Computed values

| Compound | Symmetry | Case | Method | Remark | Result |
|---|---|---|---|---|---|
| SiGe(100) slab | Iba2 | 10.2 Å film, hydrogen-capped | DFT-r2SCAN | - | slab thickness between the outermost non-H nuclei 7.955 Å; shortest distance between non-H atoms 2.350 Å |
| BiSbTa2Se8 | - | two-dimensional (2D) nanosheet | DFT-PBEsol | - | mean nearest-neighbour distance 2.617 Å; vertical distance between the top and bottom atoms 3.417 Å; a-axis lattice constant 7.069 Å; cell parameter along the b axis 13.38 Å; mean nearest-neighbour (NN) distance of antimony for a coordination number of 6 2.852 Å; mean nearest-neighbour (NN) distance of bismuth for a coordination number of 6 2.905 Å |
| KCaCO3F(11-20) slab | P-6m2 | 12.9 Å film | DFT-HSE06 | - | calculated minimum direct band gap 5.510 eV |
| ZnCd3O4 | Pm-3m | - | optB88-vdW | doubtful: the cell and its end members may not have kept one structure | alloy formation enthalpy from the Fm-3m parent compounds CdO and ZnO 72.65 meV atom⁻¹ |